We ran PW91 on Hf4Zr2C5N (Pm) (remark: doubtful: it includes the strain energy of another functional's geometry) and found that its energy of mixing from Hf2ZrN3 and Hf2ZrC3 in the P2/m structure is -38.08 meV/atom.